Calculated properties

| crystal | system | method | remark | result |
|---|---|---|---|---|
| amorphous In-Zn-O with In:Zn = 2:1 | O atom (bonded to 2 In and 2 Zn; 3.50 Å from the defect) at interstitial H (charge +1; as a hydroxyl; nearest metals Zn at 2.3 Å, In at 2.6 Å, In at 2.7 Å, In at 2.7 Å and In at 2.8 Å) | HSE06 on r²SCAN geometries | such values missed their lab check; a learned potential made the glass; the structure isn't a minimum in HSE06 | ¹⁷O NMR quadrupolar coupling parameter C_Q -2.29 MHz |
| 5-coordinated surface site of ScF₃ (100) | reaction Sc* + 3 F* + 3 Ga(NMe2)3(g) → Sc vacancy + Sc(NMe2)3(g) + 3 GaF(NMe2)2(g) at a top Sc atom (originally bonded to 5 F), surface area of 1.62 nm² per cell | RPBE//r²SCAN+rVV10 | r2SCAN+rVV10 missed its lab check on which materials etch; includes a rearrangement of the surface; the vacancy's form may be peculiar to r2SCAN+rVV10 | overall reaction energy per removed atom 6.18 eV |
| diamond cubic silicon | complex formed by substitutional Sb and a C interstitial, most stable configuration of each charge state | HSE06 hybrid DFT | - | CTL (0/-1) referenced to the valence band edge, cell volume changed hydrostatically by -1.5% 1.017 eV; CTL (0/-1) referenced to the valence band edge, cell volume changed hydrostatically by +1.5% 1.059 eV; (0/-1) transition level above the valence band maximum under -2% biaxial (001) in-plane strain, for the lowest-energy orientation 0.886 eV; ε(0/-1) − E_VBM for the lowest-energy orientation under [110] uniaxial stress at -1% strain 0.957 eV; ε(0/-1) − E_VBM for the lowest-energy orientation under [110] uniaxial stress at +1% strain 1.007 eV |
| Si–Si cleavage step in silicon wet etching by aqueous HF with H₃O⁺ (cluster model Si(SiH₃)₃-SiH₃) | 1 M pre-complexed etchant, +3 explicit H2O, direct reaction, no adduct formed | PBE0-D3(BJ)/SMD//B3LYP-D4 | this method missed its lab check | relative Gibbs energy of the pre-reactive complex (25 °C, separated reactants as zero) 30.9 kJ mol⁻¹; Gibbs energy at 25 °C of the activated complex (forming Si···F, breaking Si···Si, transfer of 3 H) minus that of the isolated reactants 178.2 kJ mol⁻¹; ΔG of the product complex vs. separated reactants (25 °C) -3.3 kJ mol⁻¹ |
| an extra Ag atom in amorphous Ga2O3 | charge +1, Fermi level at mid-gap, mean over cells' lowest sites | HSE06 on r²SCAN geometries | not checked against measurements; a learned potential made the glass | solution energy relative to a free silver atom -2.52 eV |
| surface reaction Mo(C₆H₆)(CO)₃(ads) → Mo(CO)₃(ads) + C₆H₆(ads) on NH-covered Mo(110) (9.1 NH per nm²) | in-plane cell area 1.75 nm² | harmonic transition-state theory on RPBE//rev-vdW-DF2 | the layer rearranges into a lower form than its reference; counts from the reactant's rearranged layer; the top may be too high, as its layer is in a higher form than the reactant's; only an estimate, as no saddle converged; may be too fast, as any rise to the separated fragments isn't counted | log10 of the forward rate constant in s⁻¹ at 200 °C -4.7; log10 of the forward rate constant in s⁻¹ at 300 °C -1.3; log10 of the forward rate constant in s⁻¹ at 400 °C 1.1 |
| Ge-doped GaP (F-43m, 6.25% of P sites substituted, 1.5×10²¹ cm⁻³) | periodic neutral impurities, r2SCAN lattice of the undoped host, spin-orbit coupling neglected | HSE06 on r²SCAN geometries | not checked against measurements | VBM energy of the doped crystal relative to the pristine VBM, after alignment at the host cores 0.336 eV; unfolded weight at the valence band edge E_v 85 %; percentage contribution of germanium to the valence band maximum (VBM) 12 %; ΔE_CBM (doped minus undoped, host cores aligned) 0.068 eV; spectral weight P_Km(k) of the conduction band edge state 99 %; Ge contribution to the conduction band minimum 1.5 % |
| pre-reaction complex for the gas-phase abstraction reaction ScBr₃ + SiCl₃ → ScBr₂ + SiBrCl₃ | total electron spin 1/2 | PW6B95-D3(BJ)//ωB97X-D3(BJ) | not checked against measurements | enthalpy at 298 K with respect to the infinitely separated reactants -73.3 kJ mol⁻¹ |
| Si nitride Si-N bond cleavage by HF₂⁻ (SiF₃-NHSiH₃ cluster, aqueous phase) | 2 added explicit waters, c(etchant) = 1 mol/L, along the associative path | r²SCAN-D4/SMD//B3LYP-D4 | this method missed its lab check | relative Gibbs energy of the pre-reactive complex (25 °C, separated reactants as zero) 16.2 kJ mol⁻¹; ΔG‡(TS1) vs. separated reactants (Si–F formation + H transfer, 25 °C) 16.6 kJ mol⁻¹; free energy of intermediate 1 (adduct) at 25 °C with respect to the separated reactants -22.1 kJ mol⁻¹; Gibbs free energy of the second intermediate (adduct) relative to the separated reactants at 25 °C -8.4 kJ mol⁻¹; Int3 adduct free energy vs. free reactants (25 °C) -61.3 kJ mol⁻¹; relative Gibbs energy of TS4 (Si-N bond breaking, 25 °C, separated reactants set to zero) -30.0 kJ mol⁻¹ |
| InF₃ + (CH₃)₂NNH₂ → In(CH₃N(CH₃)NH)F₂ + HF (protonolysis, gas phase) | - | collision-limit rate theory on CCSD(T)//ωB97X-D3(BJ) | the same calculation in ωB97M-V missed its lab check on rates; no saddle was found, and the real rate may be far lower; the pair may be trapped as a complex | upper-bound log₁₀[k_∞(100 °C)/(cm³ molec⁻¹ s⁻¹)] -10.8; upper-bound log₁₀[k_∞(200 °C)/(cm³ molec⁻¹ s⁻¹)] -10.7; upper-bound log₁₀[k_∞(300 °C)/(cm³ molec⁻¹ s⁻¹)] -10.7; upper-bound log₁₀[k_∞(400 °C)/(cm³ molec⁻¹ s⁻¹)] -10.6 |
| a-ZrSiO₄ | reaction Si-O + NH3 → Si-NH2 + H-O of one molecule with one Si-O bond, at a 1.64 Å scissile bond chosen as representative, where the attacked silicon has 4 O ligands and the leaving oxygen binds 1 Si and 2 Zr at 113° and 132° to the bond | r²SCAN on r²SCAN+rVV10 geometries | barely checked against measurements; a learned potential made the glass; other bonds change too; probably about 0.2 eV too low, to judge by coupled cluster on molecules; the search is unsure in glasses with a metal; includes the molecule's move from another atom, where it may react more easily | reaction barrier measured from the molecule's most stable state beside the bond 3.25 eV |
| wet-etch step in which aqueous OH⁻ breaks the Si-H bond of the silicon model cluster SiH(SiH₃)₂-H | 2 added explicit waters, c(etchant) = 1 mol/L, along the associative path | r²SCAN-D4/SMD//B3LYP-D4 | this method missed its lab check; the change with temperature is unreliable; rough, as its top isn't a saddle | log10 of the Eyring rate constant per bond (s⁻¹) at 80 °C and 1 M etchant 4.5 |